Calculated properties

When AlThTe in I4/mmm is calculated with DFT (PBE), the density is 7.67 g/cm^3, the E_compound − E_competing phases is 138 meV/atom, the cohesive energy Ec is 4.76 eV atom⁻¹ and the DOS at EF is 0.62 per eV per atom. We ran DFT (PBE) on Mn2Fe8Co7B2 in Cmmm and found that its density is 7.98 g/cm^3, its E_compound − E_competing phases is 27 meV/atom, its cohesive energy Ec is 5.12 eV atom⁻¹ and its DOS at EF is 0.66 per eV per atom.